With rev-vdW-DF2//r²SCAN+rVV10, we obtain for the reaction O-[C4H12NSi]* + Zr(NMe2)4 → O-Zr(NMe2)3* + [C4H12NSi]NMe2 (Zr(NMe2)4 = tetrakis(dimethylamido)zirconium) at a full inhibitor layer of bis(dimethylamino)dimethylsilane (bound by SiMe2(NMe2)2 + H* → SiC4H12N* + C2H7N; 2.1 per nm²) on amorphous SiO<sub>2</sub> surface with an OH density of 4.1 nm⁻² (1.45 nm² of surface per supercell) (remark: not checked against measurements; an unconfirmed saddle; one patch of a glass that a learned potential made; the slab has a lower form) a transition-state energy relative to the separated reactants of 1.45 eV and an activation energy from the adsorbed state of 2.09 eV.
Calculations on HF-dosed m-HfO<sub>2</sub>(-111), initially clean, at an uptake of 1.5 HF nm⁻² (periodic surface cell, 1.31 nm² in area) with r²SCAN+rVV10 (remark: from a provisional projection) yield an ICOHP(F-Hf), mean for added F bonded to 1 Hf of -5.64 eV and a mean ICOBI per F–Hf bond, added F with 1 Hf neighbors of 0.62.
With a collision-limit estimate on PBE0-D3(BJ), we obtain for the gas-phase reaction GaCl3(NH3) → GaCl3 + NH3 (remark: not checked against measurements) a common logarithm of an upper bound on the high-pressure-limit rate constant in s⁻¹ at 200 °C of 3.0, a common logarithm of an upper bound on the high-pressure-limit rate constant in s⁻¹ at 300 °C of 5.5 and a common logarithm of an upper bound on the high-pressure-limit rate constant in s⁻¹ at 400 °C of 7.2.
With harmonic transition-state theory on RPBE//rev-vdW-DF2, we obtain for the dissociation step *CH3CCN(CH3)CH3 → *N(CH3)2 + *CH3CC on the (110) facet of NiAl terminated by both Al and Ni a log10(k<sub>f</sub>/s⁻¹) at 200 °C of 9.2, a log10(k<sub>f</sub>/s⁻¹) at 300 °C of 10.0, a log10(k<sub>f</sub>/s⁻¹) at 400 °C of 10.6, a log10 k<sub>b</sub> (s⁻¹ per site, unit coverages) at 300 °C of 9.2 and a base-10 logarithm of the reactive sticking coefficient at 300 °C of -3.6.
With HSE06 ΔSCF on r²SCAN geometries, we obtain for the vacancy-C pair (VO–CO) in beta-gallium oxide (charge -2, on the O site with 3 Ga at 1.84 to 1.94 Å and the O site with 4 Ga at 1.87 to 2.07 Å, atom: C with 4 Ga at 1.87 to 1.96 Å, part of the defect) (remark: such values missed their lab check) a C 1s binding energy minus that of interstitial carbon in charge state +4 of -12.19 eV.
With DD-PBE0, we obtain for nitrogen substituting for oxygen in amorphous indium gallium zinc oxide (In:Ga:Zn = 3:2:1) (nearest neighbors of the original O atom: Ga (1.89 Å), Zn (1.94 Å), In (2.18 Å), In (2.49 Å), E<sub>F</sub> = E<sub>C</sub>, vs. ½N<sub>2</sub> and ½O<sub>2</sub>) (remark: a learned potential made the glass; not checked against measurements, and a related check on crystals missed; a single hole may be bound too weakly; one site in one model) a formation energy in charge state 0 of 4.79 eV.
With LAK on r²SCAN geometries, we obtain for an O atom (bonded to 2 Ga and 1 Zn at 1.83 to 2.09 Å) in amorphous InGaZnO4 of low density (5.24 g/cm³) (defect-free, quenched sample 5) (remark: such values missed their lab check; a learned potential made the glass) a C_Q(¹⁷O) of 4.24 MHz.
With PBEsol + Boltzmann transport with a constant relaxation time, we obtain for cubic Pt<sub>2</sub>Li [Fd-3m] (r²SCAN geometry) (remark: the same calculation in r2SCAN missed its lab check on Hall coefficients for a constant mean free path) an ordinary R<sub>H</sub> at 295 K (low-field limit, negative if electron-like) of 1.99 ×10⁻¹⁰ m³/C.
With ωB97X-D3(BJ), we obtain for gaseous BH(OH)⁻ (singlet, anion of: hydrido(hydroxo)boron) a center-to-ligand B-H separation of 1.253 Å, a r(B-O) of 1.413 Å and a H-B-O bond angle of 106 degrees.
Calculations on Si–N bond scission by NH<sub>4</sub>⁺/HF<sub>2</sub>⁻ in water for the SiF<sub>3</sub>-NHSiH<sub>3</sub> cluster model of silicon nitride (associative mechanism, 3 additional explicit waters, preformed etchant complex at 1 mol/L) with ωB97M-V/SMD//B3LYP-D4 (remark: this method missed its lab check) yield a ΔE<sub>el</sub>(separated reactants → product complex) of -154.1 kJ/mol.
Calculations on an Al atom (in C4H10AlO; bonded to O and C, and to 2 Ru of the surface) of reacted AlMe2(OiPr) (split into C4H10AlO (on Al and Ru) and CH3 (on Ru)) on clean RuAl(110) surface (coverage = 1.00/nm2) with r²SCAN on r²SCAN+rVV10 geometries (remark: other products may be lower) yield a ground-state Bader charge of Al of 2.08 e, a net Bader charge of the core-ionized aluminum atom, core-hole charge included of 1.37 e and an adsorbate's uptake of Bader electrons in response to core ionisation (overstates the charge transfer) of 1.51.
With RPBE ΔSCF on r²SCAN+rVV10 geometries, we obtain for a Cl atom (in ClMoO2; bonded to Mo) of reacted MoO2Cl2 (split into ClMoO2 (on O and Ru) and Cl (on Ru)) on Ru(0001) slab with an ordered (2×2) overlayer of O adatoms in threefold hcp positions (¼ monolayer) (coverage = 0.99/nm2) (remark: its lab check passed, but had no case like this; other products may be lower) an E<sub>B</sub>(Cl 2p3/2) (E<sub>F</sub> = 0, calibrated to one experimental line) of 198.39 eV.
With RPBE-D3//r²SCAN+rVV10, we obtain for N2 adsorbed on bare bixbyite Y2O3(111) (coverage 0.52 per nm², intact) an electronic adsorption energy ΔE<sub>ads</sub>, exothermic negative of -0.23 eV.
With ωB97M-V//ωB97X-D3(BJ), we obtain for gaseous InMe2(OiPr) (name: isopropoxodimethylindium) an rms radius of the anion orbital holding the extra electron after geometry relaxation of 2.3 Å.
With rev-vdW-DF2//r²SCAN+rVV10, we obtain for the etch step (*N)2(*NH)Si(OCH3) + HF(g) + H2O(g) → (*N)2SiF(OCH3)···*NH2 + H2O(g) (HF adding across the Si-N back bond (to *NH), with H2O as the proton's relay) on β-Si<sub>3</sub>N<sub>4</sub>(0001) with surface group densities of 6.0 nm⁻² for NH<sub>2</sub> and 6.0 nm⁻² for NH (simulation box with 1.50 nm² in-plane area) (remark: not checked against measurements) an energy of co-adsorption of both molecules prior to reaction (exothermic negative) of -1.22 eV, an E<sub>rxn</sub> (non-interacting products minus non-interacting reactants) of 0.25 eV, an energy of the adsorbed products relative to the separated reactants of -0.22 eV and an energy required to desorb the volatile reaction product of 0.48 eV.
With r²SCAN+rVV10//rev-vdW-DF2, we obtain for the reaction 14/3 Rh(s) + B2H6(g) → 2/3 Rh7B3(s) + 3 H2(g) (remark: not checked against measurements) a ΔE<sub>elec</sub> of reaction of -1.69 eV, a free energy of reaction, ΔG<sub>r</sub>, at 200 °C and a partial pressure of 1 bar for each gas of -3.18 eV, a free energy of reaction, ΔG<sub>r</sub>, at 300 °C and a partial pressure of 1 bar for each gas of -3.42 eV and a free energy of reaction, ΔG<sub>r</sub>, at 400 °C and a partial pressure of 1 bar for each gas of -3.66 eV.